Compound; Symmetry; Case; Functional; Remark; Result; experiment
Hf4Ti2TlPbB10; P3m1, trigonal; -; DFT-r2SCAN; -; V/N 11.9 Å³/atom; -
WAs2O7; P21/c; -; r²SCAN+U; -; relative mass loss Δm/m_0 for the first O2 release step 3.6 %; -
ZrNbTe4; P2/m, monoclinic; -; r²SCAN+D4; -; "volumetric mass density 6.60 g/cm³; formation energy ΔE_cp relative to the most competing phases 45 meV per atom; total density of states (TDOS) at E_F 0.52 per eV per atom"; -
RhZnAl2; P6_3mc, hexagonal; -; DFT-r2SCAN; -; "volumetric mass density 6.16 g/cm³; cohesive energy of the solid 4.15 eV per atom; total density of states (TDOS) at E_F 0.219 per eV per atom"; -
(421)-oriented LuSc2WRu4 surface; P4/mmm, tetragonal; -; DFT-r2SCAN; -; γ_surf 2.46 J m⁻²; -
SrHgTe2; Pnnm, orthorhombic; -; DFT-r2SCAN; -; bulk modulus B_0 21 GPa; -
(10-11)-oriented ScWCN surface; P6_3mc, hexagonal; -; DFT-r2SCAN; -; γ_surf 2.72 J m⁻²; -
(0001)-oriented LiPrCo26Ni14Al4B12 surface; R3m, rhombohedral; -; RPBE; -; DFT (RPBE) adsorption energy for H* -0.46 eV; -
calcium telluride (CaTe); P6_3/mmc, hexagonal; -; HSE06+D3; -; formation energy from the elements -1.68 eV per atom; CaTe (B1, Fm-3m): formation enthalpy -263.6 kJ/mol, or -1.366 eV/atom (298.15 K)
Hf4Ta2TlB8Bi; C2/c, monoclinic; -; DFT-r2SCAN; -; "volumetric mass density 12.15 g/cm³; formation energy ΔE_cp relative to the most competing phases 77 meV per atom; cohesive energy of the solid 6.73 eV per atom; total density of states (TDOS) at E_F 0.17 per eV per atom"; -
Cs18Ti4O17; P-1; -; DFT-r2SCAN; -; "volumetric mass density 4.67 g/cm³; cohesive energy of the solid 4.15 eV per atom"; -
Cs3NaW2S8; P-3m1; (0001) surface, against: water; band alignment (HSE06, as a correction to r²SCAN+rVV10); -; "CBM energy above the H⁺/H₂ level at pH 7 (HSE06) 0.87 eV; band-edge overpotential for oxygen evolution χ(O₂) at pH 7 (HSE06) 0.80 eV; limiting overpotential available for splitting neutral water on the most stable crystal face at the HSE06 level 0.80 eV"; -
FeAl(AsO4)2; C2/m; -; r²SCAN+U; -; V/N 11.1 Å³/atom; -
LiMgMnIn14As16; Fmm2, orthorhombic; -; r²SCAN+rVV10; -; "volumetric mass density 5.38 g/cm³; formation energy ΔE_cp relative to the most competing phases 40 meV per atom; cohesive energy of the solid 3.19 eV per atom; total density of states (TDOS) at E_F 0.11 per eV per atom"; -
BeB2O4; Cc, monoclinic; -; r²SCAN+U; -; net spin moment 0.00 μB/atom; -
Ni34Zn12N11; Amm2; -; DFT-r2SCAN; -; "volumetric mass density 8.23 g/cm³; formation energy ΔE_cp relative to the most competing phases 27 meV per atom; cohesive energy of the solid 4.16 eV per atom; total density of states (TDOS) at E_F 0.55 per eV per atom"; -
KPb14RuO16; P4mm; -; r²SCAN+rVV10; the magnetic order is undecided; "site magnetic moment (max.) 1.65 μ_B; saturation magnetization 0.06 T"; -
(001)-oriented NbCu2Au15In2 surface; Pm, monoclinic; -; DFT-r2SCAN; -; γ_surf 0.89 J m⁻²; -
Ca4PBr5; P21/m; -; r²SCAN+rVV10; -; V/N 30.3 Å³/atom; -
LaMoO4; C2/c; -; r²SCAN+U; -; computed smallest direct gap 1.14 eV; -
ZrNiPd2; R3m, rhombohedral; -; DFT-r2SCAN; -; formation energy from the elements -0.67 eV per atom; -
PbMg8Hf7F48; Fm-3m; (111) surface; DFT-r2SCAN; -; γ_surf 0.82 J m⁻²; -
HgGa2S4; I-4; -; r²SCAN with spin-orbit coupling; -; "r2SCAN Rashba fraction of the CBM spin texture 0.00 %; valley splitting energy at the top of the valence band with the r2SCAN meta-GGA 0.000 meV"; -
(110)-oriented La7Nb surface; Fm-3m, cubic; -; DFT (LDA); -; WF 3.06 eV; -